Computed values

LAK on r2SCAN geometries run on indium zinc oxide (amorphous, 1 In per 2 Zn), O atom (bonded to 3 In and 1 Zn; to 2 In and 2 Zn without the defect; 2.03 Å from the defect) at an O vacancy (charge 0; the missing O was bonded to 1 In and 3 Zn; nearest metals Zn at 1.6 Å, In at 1.6 Å, Zn at 2.2 Å, Zn at 2.8 Å and In at 3.3 Å) (remark: such values missed their lab check; a learned potential made the glass; it may ionize in a larger cell; the sign means little, as η is near 1) finished: NQCC C_Q for ¹⁷O = 2.30 MHz
r2SCAN molecular dynamics run on aminated monoclinic HfO2(001), with 3.8 bridging NH2 and 3.8 bridging OH per nm², then modified (NH2 replaced by Cl: 3.8 per nm²), recoil ejection of HfCl from the surface, 14.53 eV recoil along the outward surface normal applied to HfCl as a unit, bridging ligands included, 5 Hf-O and 1 Cl-Hf surface bonds, Hf 2.26 Å beneath the topmost atom, 1.06 nm² supercell, T = 0 K, single MD trajectory, fragment taken as the kicked atoms with any ligands carried along, less any that detached (remark: may be off, as the trajectory didn't conserve energy well) finished: kinetic energy associated with the fragment's normal velocity at 173.23 fs = 1.15 eV, kinetic energy associated with the fragment's normal velocity at 228.42 fs = 0.87 eV, kinetic energy associated with the fragment's normal velocity at 277.06 fs = 1.32 eV, kinetic energy associated with the fragment's normal velocity at 323.53 fs = 1.33 eV